Simulation summary

| Crystal | System | Theory | Remark | Stable charge state in the p-type limit (E_F at the top of the 4H-SiC valence band) [e] | Stable defect charge in the n-type limit (E_F = E_CBM) of 4H-SiC [e] |
|---|---|---|---|---|---|
| Ti on Si's site near the interface of nitrided SiO2 on the polar faces of 4H-SiC | 3.1 Å into the 4H-SiC from interface 1, the Si face, (0001), of 4H-SiC against nitrided SiO2 | TASK | one site in one model; shallow levels aren't counted | 0.00 | -1 |